Computed values

MoWSTe2Se (Pmn21) was studied in hybrid DFT (HSE06) (remark: doubtful: it includes the strain energy of another functional's geometry), where its ΔE_mix vs. Pmn21 WMoSSe3 and Pmn21 WMoSTe3 equals -13.59 meV per atom.